{"formula": "MgPTe3", "sg": "C2/m", "case": "electrons", "xc": "r2SCAN+SOC", "remark": "The undoped crystal's own electrons and holes change the coefficient by 10 μV/K or more up to 10¹⁸ per cm³ at 900 K, and the second set's often at heavier doping and lower temperature too. Those values hang on the gap, and on giving electrons and holes the same relaxation time. r2SCAN usually makes a gap too narrow. HSE06 gives these bands a gap of 1.44 eV", "maximum S²σ/τ at 300 K [×10¹⁰ W/(m K² s)]": 9.3, "maximum S²σ/τ at 600 K [×10¹⁰ W/(m K² s)]": 27, "maximum S²σ/τ at 900 K [×10¹⁰ W/(m K² s)]": 44}